Simulation summary

We ran MACE-MPA-0 (machine-learned potential) on tetragonal CoLa2O4 (I4/mmm, #139) (-1% (110) biaxial strain) and found that its E_strain is 1.873 meV per atom and its average in-plane stress (σ_xx + σ_yy)/2 (tensile > 0) is -2.213 GPa.
We ran PBE on In4Sb3Bi (Pmm2) (+3% shear strain between [010] and [001]) and found that its E_strain is 2.308 meV per atom and its tangential stress is 0.669 GPa.
We ran rev-vdW-DF2 on Bi2GeSb2Se7 (P3m1, #156) (under +1.5% shear between [1-100] and [0001]) and found that its E_strain is 0.558 meV per atom and its tangential stress is 0.457 GPa.
When Co3NiSi8 (Cmmm) (+1% uniaxial strain along [010]) is calculated with GFN1-xTB (tight binding), the E_strain is 0.254 meV per atom and the uniaxial stress (tension positive) is 0.584 GPa.
When W4Se5Te3 (Cm) (+5.4% shear strain between [100] and [010]) is calculated with PBE+D3(BJ), the E_strain is 5.186 meV per atom and the tangential stress is 1.338 GPa.
When AlGaN2 (P3m1, #156) (-2% (0001) biaxial strain) is calculated with SevenNet-0 (machine-learned potential), the E_strain is 12.10 meV per atom and the average in-plane stress (σ_xx + σ_yy)/2 (tensile > 0) is -8.964 GPa.
We ran SevenNet-0 (machine-learned potential) on a sheet of VSe2 (-1% biaxial strain in its plane) and found that its E_strain is 1.245 meV per atom and its mean in-plane stress (σ_xx + σ_yy)/2 (negative in compression) is -0.665 N/m.
We ran Tersoff (force field) on GeSi7 (R3m, #160) (-1.5% [0001] uniaxial strain) and found that its E_strain is 2.402 meV per atom and its uniaxial stress (tension positive) is -2.519 GPa.